With r2SCAN+D4, we obtain for tetragonal BaLaAuO₄ in #107 (on the lattice of BaLaCuO4) a density of states within about 0.2 eV of the Fermi level of 0.295 states/eV per atom.

With BEEF-vdW, we obtain for trigonal VTiSiC₃ in #156 (at 3 GPa) a density of states within about 0.2 eV of the Fermi level of 0.445 states/eV per atom.

With SCAN, we obtain for trigonal MgYNi₂Si₂ in #164 a density of states within about 0.2 eV of the Fermi level of 0.460 states/eV per atom.

Calculations on hexagonal WAlB₄ in #191 with rev-vdW-DF2 yield a density of states within about 0.2 eV of the Fermi level of 0.349 states/eV per atom.

With vdW-DF3-opt1, we obtain for tetragonal YScGa₂N₄ in #123 (on the lattice of YScIn2N4) a density of states within about 0.2 eV of the Fermi level of 0.147 states/eV per atom.

Calculations on trigonal ZrV₂S₃Se₃ in #156 with r2SCAN+SOC yield a density of states within about 0.2 eV of the Fermi level of 0.370 states/eV per atom, a largest spin moment on one atom of 1.358 μB and a largest orbital moment on one atom, in size of 0.023 μB.

Calculations on hexagonal CuMgAs in #186 with LAK yield a density of states within about 0.2 eV of the Fermi level of 0.045 states/eV per atom.

With DFT (LDA), we obtain for MoP2 in Cmc21 (-2% biaxial strain in the (100) plane) a density of states within about 0.2 eV of the Fermi level of 0.178 states/eV per atom, an energy relative to the unstrained cell of 16.12 meV/atom and a mean in-plane stress, positive in tension of -9.065 GPa.